DFT results

Within BEEF-vdW, on RPBE's structures, the (001) surface of Mg3Zr5 (Pmm2) is found to have an adsorption energy of O by BEEF-vdW of -2.77 eV.

The (001) surface of Zr3Mn2Ni4 (P-1) was studied in BEEF-vdW, on RPBE's structures, where its adsorption energy of O by BEEF-vdW equals -2.30 eV.

The (0001) surface of Nb3Se4 (P6_3/m) (slab: large) was studied in BEEF-vdW, on RPBE's structures, where its adsorption energy of O by BEEF-vdW equals -1.83 eV.

Within BEEF-vdW, on RPBE's structures, the (010) surface of CrB-type YGe (Cmcm) is found to have an adsorption energy of O by BEEF-vdW of -1.69 eV.

Within BEEF-vdW, on RPBE's structures, the (011) surface of Sc4Si2N (Immm) (slab: large) is found to have an adsorption energy of O by BEEF-vdW of -3.02 eV.

The (11-21) surface of beta-tantalum heminitride was studied in BEEF-vdW, on RPBE's structures, where its adsorption energy of O by BEEF-vdW equals -2.79 eV.

Within BEEF-vdW, on RPBE's structures, the (001) surface of Pd5Se8 (P-1) (slab: large) is found to have an adsorption energy of O by BEEF-vdW of 2.38 eV, an adsorption energy of CO by BEEF-vdW of -0.08 eV and an adsorption energy of O less that of CO by BEEF-vdW of 2.46 eV.

The (11-21) surface of Co6Si2B (P-62m) was studied in BEEF-vdW, on RPBE's structures, where its adsorption energy of O by BEEF-vdW equals -0.95 eV.